Simulation summary

compound; space group; system; method; Em for Cu vacancy migration (ML potential) [eV]
rhombohedral KCuSc₂S₄ (potassium copper scandium sulfide); R3m; ion: Cu, by: vacancy; the learned potential PET-MAD (on structures that it relaxed and DFT didn't); 0.37